{"compound": "CoPO4", "space_group": "I-4", "method": "r²SCAN", "net spin moment [μ_B/atom]": 0.0}
{"compound": "Mn4B3C", "space_group": "Pm", "method": "r²SCAN", "volumetric mass density [g/cm3]": 6.65, "formation energy with respect to competing phases [meV per atom]": 121, "crystal binding energy relative to isolated atoms [eV per atom]": 5.13, "D(EF) [per eV per atom]": 0.42}
{"compound": "Li2PtBr6", "space_group": "P-31m", "method": "HSE06+D3", "calculated minimum direct band gap [eV]": 2.81, "volumetric mass density [g/cm3]": 5.23, "formation energy with respect to competing phases [meV per atom]": -44}
{"compound": "TiPtGa", "space_group": "P6_3/mmc", "system": "NSP calculation", "method": "r²SCAN", "formation enthalpy [eV per atom]": -0.9}
{"compound": "EuOBr", "space_group": "P4/nmm", "method": "PBE", "volumetric mass density [g/cm3]": 5.77, "formation energy with respect to competing phases [meV per atom]": -70, "crystal binding energy relative to isolated atoms [eV per atom]": 4.58, "D(EF) [per eV per atom]": 1.78, "experimental value": "density = 6.67 g/cm³"}
{"compound": "K2Tl8Se5", "space_group": "P1", "method": "HSE06", "calculated minimum direct band gap [eV]": 0.78}
{"compound": "Ba2LuBiO6", "space_group": "C2/m", "method": "PBE", "volumetric mass density [g/cm3]": 7.87, "formation energy with respect to competing phases [meV per atom]": -80, "crystal binding energy relative to isolated atoms [eV per atom]": 5.33}
{"compound": "Li2SrAs2", "space_group": "P21/m", "method": "r²SCAN+rVV10", "cell volume per atom [Å3/atom]": 20}
{"compound": "MgMn3Te4", "space_group": "I-42m", "method": "r²SCAN+rVV10", "largest atomic magnetic moment [μ_B]": 4.32, "saturation magnetization [T]": 0.00, "magnetic energy difference ΔE = E_other − EFM (lowest-energy other order) [meV per magnetic atom]": -224}
{"compound": "LiTiAu2Sn2", "space_group": "P-4m2", "system": "NSP calculation", "method": "r²SCAN", "volumetric mass density [g/cm3]": 9.06, "crystal binding energy relative to isolated atoms [eV per atom]": 3.70, "D(EF) [per eV per atom]": 0.444}
{"compound": "W2IrB2", "space_group": "Cmmm", "method": "r²SCAN", "shear elastic modulus [GPa]": 168, "modulus of elasticity [GPa]": 433}
{"compound": "GdPtGe", "space_group": "P-6m2", "method": "PBEsol", "Hubbard-I f-to-conduction-band excitation energy [eV]": 7.7}
{"compound": "LiB3O5", "space_group": "P2_12_12_1", "method": "r²SCAN", "net spin moment [μ_B/atom]": 0.0}
{"compound": "zircon ThGeO4", "system": "NSP calculation", "method": "PBE", "calculated minimum direct band gap [eV]": 4.03}
{"compound": "NaSc2InS4", "space_group": "P2/m", "method": "r²SCAN+rVV10", "volumetric mass density [g/cm3]": 3.47, "crystal binding energy relative to isolated atoms [eV per atom]": 4.81}
{"compound": "KLi2LaAs2", "space_group": "P-3m1", "method": "r²SCAN with spin-orbit coupling", "valley splitting energy at the top of the valence band with the r2SCAN meta-GGA [meV]": 0.000}